triclinic Br₈CsH₂V (space group P1̄) by r2SCAN+rVV10 => average electron effective mass 4.70 m_e